When D022 TaPd3 (uniaxially strained by +3.6% along [100], zero transverse strain) is calculated with DFT (PBEsol), the theoretical electronic band gap is 0.00 eV. When Rb2SeBr4 in I4/mmm, #139 (under biaxial strain of +1% in the (110) plane) is calculated with HSE06 hybrid DFT, the theoretical electronic band gap is 2.90 eV.